Simulation summary

DFT (r2SCAN) run on Mn3Ni in P-4m2, tetragonal (remark: the magnetic order is undecided) finished: largest atomic moment = 3.64 μB, magnetisation = 0.00 T, size of the spin polarisation at Fermi level = 0.00 %, lead of parallel spins over the best other order = -218 meV per magnetic atom
DFT (r2SCAN) run on Sc4Mn4Si7 in I4/mmm finished: largest atomic moment = 2.35 μB, magnetisation = 0.00 T, size of the spin polarisation at Fermi level = 0.00 %, lead of parallel spins over the best other order = -50 meV per magnetic atom
DFT (r2SCAN) run on Mo11CoSi24 in P1, triclinic finished: largest atomic moment = 0.83 μB, magnetisation = 0.00 T, lead of parallel spins over the best other order = -4 meV per magnetic atom
r2SCAN+U run on NiSnF4 in P-1 finished: largest atomic moment = 1.75 μB, magnetisation = 0.00 T, lead of parallel spins over the best other order = -12 meV per magnetic atom